Computed values

Calculations on Sn3ZrS7Te (space group P3m1) with rVV10 yield a lowest q = 0 optical phonon frequency ν$_{opt}$ (minus sign if imaginary) of 18.05 cm^-1.

Calculations on Cd$_3$HgSTe$_3$ (space group Pm) with DFT-LDA yield an average volume per atom of 31.2 Å^3/atom.

In experiments on Si (adamantine, Fd-3m), the band gap is 1.12 eV (300 K). Calculations on bct Si (space group I4/mmm) with WC yield a calculated energy gap of 0.17 eV.

Calculations on GaTaO$_4$ (space group Cmmm) with vdW-DF2 yield a transverse elastic wave velocity in the polycrystal of 3.521 km s⁻¹ and a Debye temperature Θ$_D$ from the average sound velocity of 512.7 K.

With DFT (PBEsol), we obtain for Ag$_2$VPO$_6$ (space group C2/m) (+2% (010) biaxial strain) a lowest q = 0 optical phonon frequency ν$_{opt}$ (minus sign if imaginary) of 11.49 cm^-1, an ε$_∞$ (isotropic average) of 5.127 and an orientationally averaged refractive index in the long-wavelength limit of 2.264.

Calculations on AcKSe$_2$ (space group R-3m) (-2% (0001) biaxial strain) with TASK yield a calculated smallest direct gap of 4.097 eV.

With PBEsol+DMFT, we obtain for Mo$_3$Co (space group Pm-3n) a maximum PM-phase persistent d-shell moment of 0.532 μB, a largest instantaneous d-shell magnetic moment of 1.759 μB and a QP mass enhancement of 1.435.

Calculations on Li$_4$NBr (space group R-3m) with DFT (PBEsol) yield a lowest q = 0 optical phonon frequency ν$_{opt}$ (minus sign if imaginary) of 117.6 cm^-1, an ε$_∞$ (isotropic average) of 4.448, a direction-averaged lattice contribution to the thermal conductivity at 300 K of 3.192 W/m·K, a κ$_L$ (⊥ c, 300 K) of 3.356 W/m·K, a lattice thermal conductivity in the c direction at 300 K of 2.863 W/m·K and a lattice thermal conductivity (κ$_{xx}$ + κ$_{yy}$ + κ$_{zz}$)/3 at 300 K with one isotope per element of 3.223 W/m·K.